D019 WCo$_{3}$
functional: PBEsol+DMFT
largest long-lived d-shell local moment in the paramagnetic state: 0.215 μ_B
maximum instantaneous local moment of a d shell: 1.462 μ_B

tetragonal Zr$_{2}$TiSi$_{2}$ (zirconium titanium silicide) (P4/mbm, No. 127), (100)-oriented surface, film 13.6 angstroms in thickness
functional: LDA
electronic DOS in a window of about ±0.2 eV centered on the Fermi energy: 1.105 states/eV per atom